First-principles data

Tl2Cu2SnSe4 in Ibam by r²SCAN+rVV10 => magnetic moment per atom 0.00 μ_B/atom
BaMgS2 in R-3m by r²SCAN+rVV10 => E_f -1.93 eV per atom
CsOsF6 in R-3 by r²SCAN => theoretical min. direct gap 2.28 eV
FeVO(PO4) in C2/c by r²SCAN+U => current spin polarization along the optimal direction 0.0 %, maximum altermagnetic splitting ΔE_max 0.00 eV, mean altermagnetic band splitting 0.000 eV, E(lowest non-altermagnetic order) − E(lowest altermagnetic order) -7.9 meV per magnetic atom
KNH2 in P21/m by r²SCAN => magnetic moment per atom 0.00 μ_B/atom
MgZrN2 in I41/amd, gap: HSE06, wavelength: 589, thickness: 500 by r²SCAN with independent particles and HSE06's gap, at long wavelengths => long-wavelength refractive index (IPA) 2.71, long-wavelength birefringence in the independent-particle approximation 0.045
YOI in P4/nmm by r²SCAN+rVV10 => E_f -3.05 eV per atom
BaCdSe2 in I4/mcm by r²SCANh => theoretical min. direct gap 2.51 eV, mass per unit volume 6.05 g/cc
LiOsWO6 in R3 by r²SCAN => atomic volume 11.1 Å³ per atom
NaNH2 in I-4 by HSE => theoretical energy band gap 3.10 eV
UOsIrBe2 in P4/nmm by r²SCAN => mass per unit volume 14.61 g/cc, E_hull (compound itself excluded from the hull) 85 meV/atom, cohesive energy 6.04 eV per atom, Fermi-level density of states 0.81 per eV per atom
KHSO4 in P1 by DD-RSH-CAM => theoretical energy band gap 10.98 eV